Calculated properties

Q: What does AM05 give for Ga2SbBi (space group I-42d)?
A: The density of states N(E) averaged over approximately EF ± 0.4 eV is 0.071 states/eV per atom.

Task: estimate the MS1 result for the Te_P defect (next to 3 Nb and 3 Ta) in TaNbMoP3 (space group P3m1) (site fraction 1/12).
Answer: density of states N(E) averaged over approximately EF ± 0.4 eV 0.370 states/eV per atom